We ran DFT-r2SCAN on neutral antisite Si on the Li sublattice (Si$_\text{Li}$) in Li$_{2}$BaSiTe$_{4}$ (space group I$\bar{4}$2m, tetragonal) (32-atom host supercell, chemical potentials taken from the elemental phases) and found that its formation enthalpy is 4.13 eV.

We ran DFT-HSE06 on a neutral Ni-site vacancy (V$_\text{Ni}$) (next to 4 Mn, 4 Ni and 4 Pt) in Mn$_{2}$FePt$_{2}$Ni$_{7}$ (space group Cmmm, orthorhombic) (24-atom host supercell, chemical potentials taken from the elemental phases) (remark: doubtful: it includes the strain energy of another functional's geometry) and found that its formation enthalpy is 1.85 eV.

When a neutral Mo vacancy (next to 8 Mo) in Mo7Ni (space group Im-3m) (32-atom cell, Mo-rich) is calculated with DFT-HSE06 (remark: doubtful: it includes the strain energy of another functional's geometry), the formation enthalpy is 3.61 eV.

When a neutral Fe-site vacancy (V$_\text{Fe}$) (site 1 of 3) in Ti$_{4}$Fe$_{3}$Pd (space group P4/mmm, tetragonal) (32-atom host supercell, chemical potentials taken from the elemental phases) is calculated with MACE-MPA-0 (machine-learned potential), the formation enthalpy is 1.74 eV.

When a neutral F-site vacancy (V$_\text{F}$) in Na$_{2}$SnF$_{6}$ (space group P$\bar{3}$1m, trigonal) (27-atom host supercell, chemical potentials taken from the elemental phases) is calculated with DFT (LDA) (remark: doubtful: it includes the strain energy of another functional's geometry), the formation enthalpy is 4.94 eV.

When a neutral Ge-site vacancy (V$_\text{Ge}$) (site 2 of 2) in SnGe$_{2}$Si$_{5}$ (space group Pmm2, orthorhombic) (32-atom host supercell, chemical potentials taken from the elemental phases) is calculated with DFT-PBEsol, the formation enthalpy is 2.63 eV.

When neutral antisite Hf on the Ti sublattice (Hf$_\text{Ti}$) (site 2 of 2) in HfTi$_{3}$Mo$_{4}$C$_{8}$ (space group P2/m, monoclinic) (32-atom host supercell, chemical potentials taken from the elemental phases) is calculated with MACE-MPA-0 (machine-learned potential), the formation enthalpy is -0.08 eV.

We ran BEEF-vdW on a neutral Lu vacancy (8-fold site) in Lu5Tl3 (space group P63/mcm) (32-atom cell, Tl-rich) (remark: doubtful: it includes the strain energy of another functional's geometry) and found that its formation enthalpy is 1.52 eV.

When neutral antisite Cu on the As sublattice (Cu$_\text{As}$) (4-fold site) in Ca$_{2}$AgCu$_{4}$As$_{3}$ (space group P$\bar{4}$m2, tetragonal) (30-atom host supercell, chemical potentials taken from the elemental phases) is calculated with DFT-PBEsol, the formation enthalpy is 1.30 eV.

We ran DFT-r2SCAN on neutral antisite Ag on the In sublattice (Ag$_\text{In}$) in Ag$_{4}$InBi (space group F$\bar{4}$3m, cubic) (24-atom host supercell, chemical potentials taken from the elemental phases) and found that its formation enthalpy is 0.47 eV.

When a neutral Ir-site vacancy (V$_\text{Ir}$) in La$_{4}$IrSe$_{2}$S (space group P2/m, monoclinic) (32-atom host supercell, chemical potentials taken from the elemental phases) is calculated with BLYP (remark: doubtful: it includes the strain energy of another functional's geometry), the formation enthalpy is 2.31 eV.

We ran DFT-HSE06 on neutral antisite Sc on the Ir sublattice (Sc$_\text{Ir}$) in Sc$_{2}$IrCo$_{3}$ (space group R$\bar{3}$m, rhombohedral) (24-atom host supercell, chemical potentials taken from the elemental phases) (remark: doubtful: it includes the strain energy of another functional's geometry) and found that its formation enthalpy is 2.31 eV.